Crystal, Symmetry, Case, Method, Remark, Result
CsGaS2-mC16, -, -, PBE0@PBE, -, calculated largest energy gap near the Fermi level 4.783 eV; calculated energy separation between the highest filled and lowest empty states 4.783 eV
MoSTe, P-3m1, "neutral antisite Mo on the Te sublattice, under +3% of biaxial strain in the (0001) plane (on the ordered crystal's own axes), 24-atom cell, from the pure elements", MACE-MPA-0 (machine-learned potential), doubtful: it includes the strain energy of another functional's geometry, E_form 3.10 eV
ordered In1.5Ga0.5O3, R3, "neutral In vacancy (site 3 of 3), 40-atom cell, from the pure elements", LDA, doubtful: it includes the strain energy of another functional's geometry, E_form 9.17 eV
Sb2S3, -, "sheet, under -0.5% of biaxial strain in its plane", LDA, -, calculated largest energy gap near the Fermi level 0.667 eV; calculated energy separation between the highest filled and lowest empty states 0.667 eV
TaNb3C2N2, I4/mmm, -, r²SCAN, -, enthalpy of formation -0.90 eV atom⁻¹
Sn2GeSeTe2, P3m1, "(11-20) surface, 6.4 Å film", TPSS, -, electron affinity χ 4.14 eV
MoAl12, Im-3, "neutral H at an interstitial site, 26-atom cell", r²SCAN, -, density of states N(E) averaged over approximately EF ± 0.4 eV 0.281 states/eV per atom
ordered Si0.5Sn0.5, P3m1, "Ge-for-Si substitution (next to 4 Si), 1 in 12", PET-OMAD-S (machine-learned potential), -, substitution energy -0.13 eV